1. elpasolite (dipotassium sodium aluminum hexafluoride), biaxial ε$_{∥}$ = -2.25%, (111) plane: HSE06@PBE computed smallest direct gap 9.578 eV
2. MoSTe (R3m), -2.4% biaxial strain in the (0001) plane, other dimensions held: r2SCAN computed smallest direct gap 1.376 eV